Calculated properties

With RPBE ΔSCF on r2SCAN+rVV10 geometries, we obtain for an O atom (bonded to C and Nb; one of 5 alike) of gaseous pentaethoxoniobium (Nb(OEt)5) (isolated molecule) (remark: its lab check passed, but lacked some of these elements) a binding energy E_b of the oxygen 1s level with respect to the vacuum level on a scale anchored to one measured peak of 536.35 eV and a ΔBE(O 1s) vs. gas-phase H2O (reference O bonded to 2 H) of -3.55 eV.